{"formula": "Na2ReO4F", "sg": "P4222", "xc": "PBE", "net spin moment [μB/atom]": 0.00}
{"formula": "B2 ZrRh", "xc": "PBE", "incompressibility [GPa]": 166}
{"formula": "cubic elpasolite cesium sodium lanthanum bromide", "sg": "Fm-3m", "xc": "HSE06", "theoretical min. direct gap [eV]": 5.53, "crystallographic density Dx [g/cm³]": 3.77, "decomposition energy (negative if stable) [meV/atom]": 12, "experimental value": "Cs2NaLaBr6 (elpasolite): density = 3.9 g/cm³ (approximate value, Ce-doped)"}
{"formula": "Fe3RuV2O12", "sg": "Cc", "xc": "r²SCAN+U", "crystallographic density Dx [g/cm³]": 5.01, "decomposition energy (negative if stable) [meV/atom]": 45}
{"formula": "CeMg2C2", "sg": "P-3m1", "xc": "r2SCAN", "net spin moment [μB/atom]": 0.00}
{"formula": "silver orthovanadate", "sg": "P-43n", "xc": "r2SCAN", "formation energy [eV atom⁻¹]": -1.23}
{"formula": "RbXeF5", "sg": "Cm", "xc": "r2SCAN", "theoretical bandgap energy [eV]": 4.24}
{"formula": "Ti2B2C", "sg": "R-3m", "xc": "PBE", "formation energy [eV atom⁻¹]": -0.96}
{"formula": "CaEu2UN4", "sg": "I4/mmm", "xc": "r2SCAN", "site magnetic moment (max.) [Bohr magnetons]": 6.39, "saturation magnetic polarisation Js [T]": 1.30, "unsigned degree of spin polarisation at EF [%]": 100, "lowest energy among non-FM spin configurations, referenced to FM [meV per magnetic atom]": 17}
{"formula": "LiCoTiO4", "sg": "Imma", "xc": "r²SCAN+U", "V/N [Å^3/atom]": 9.7}
{"formula": "Fe2O(PO4)", "sg": "I41md", "xc": "r²SCAN+U", "theoretical min. direct gap [eV]": 0.52}
{"formula": "TiSi3O8", "sg": "P3221", "xc": "HSE06", "formation energy [eV atom⁻¹]": -2.97}